When Hg replacing Ag (Hg_Ag) (site 2 of 2) in tetragonal Zn₁₂CuAg₃ (P4/mmm, No. 123) (x_Hg = 8.33%) is calculated with r2SCAN, the N(E) within ~0.4 eV of EF is 0.253 states/eV per atom.